Crystal; Functional; Work of separation per unit area [J/m²]; Smallest cross-interface atomic separation [angstrom]; Interfacial dipole energy [eV]
P4/nmm CaHBr(001) on Fd-3m Si(100), fit 2; r2SCAN+rVV10; 0.256; 3.20; -0.199
Ge(100) (Fd-3m) on MgSiN2(100) (Pna21); r2SCAN+rVV10; 1.69; 1.90; 0.654